gas-phase reaction HF → F + H
functional: r2SCAN+rVV10//PBE0-D3(BJ)
remark: not checked against measurements
ΔrH(298 K): 557.4 kJ/mol

gas-phase reaction NbI3 → NbI2 + I
functional: ωB97M(2)//PBE0-D3(BJ)
remark: not checked against measurements
ΔrH(298 K): 284.9 kJ/mol

gas-phase reaction GaMe2(NiPr2) → GaMe2(NHiPr) + propene
functional: ωB97M-V//PBE0-D3(BJ)
remark: not checked against measurements
ΔH_rxn at 298 K: 61.9 kJ/mol
reaction Gibbs energy, ΔrG, at T = 298 K and p = 1 bar: 4 kJ/mol
reaction Gibbs energy, ΔrG, at T = 500 K and p = 1 bar: -35 kJ/mol
reaction Gibbs energy, ΔrG, at T = 700 K and p = 1 bar: -74 kJ/mol

the gas-phase reaction B(OtBu)3 → B(OH)(OtBu)2 + Me2C=CH2
functional: PBE0-D3(BJ)
remark: not checked against measurements
ΔH_rxn at 298 K: 61.1 kJ/mol
ΔS_rxn at 298 K and 1 bar: 198 J/(mol K)

gas-phase reaction HCl + cyclo[NHSiH2NHSiH2] → NH2SiH2NHSiH2Cl, second reactant: a molecular model of a silazane ring of two Si; surface modeled: silicon nitride
functional: PW6B95-D3(BJ)//ωB97X-D3(BJ)
remark: not checked against measurements; a structure keeps a stray imaginary mode
ΔrH(298 K): -127.2 kJ/mol

the gas-phase silylation MoOCl3 + SiH4 → MoO(SiH3)Cl2 + HCl
functional: CCSD(T)//ωB97X-D3(BJ)
remark: not checked against measurements
ΔrH(298 K): 53.6 kJ/mol

gas-phase reaction WOCl → WO + Cl
functional: PBE0-D3(BJ)
remark: spin-orbit coupling is treated only roughly; a ground state's spin is unsure
ΔrH(298 K): 462.5 kJ/mol
ΔS_rxn (298 K, 1 bar): 91 J/(mol K)

vapor-phase conversion of MoF₅ and SiH₂Cl₂ into MoClF₄ and SiH₂ClF by exchange of ligands
functional: ωB97M-V//ωB97X-D3(BJ)
remark: not checked against measurements
ΔrH(298 K): -44.6 kJ/mol
reaction free energy ΔG at 100 °C and 1 bar: -44.1 kJ/mol
reaction free energy ΔG at 200 °C and 1 bar: -44.3 kJ/mol
reaction free energy ΔG at 300 °C and 1 bar: -44.5 kJ/mol
reaction free energy ΔG at 400 °C and 1 bar: -44.8 kJ/mol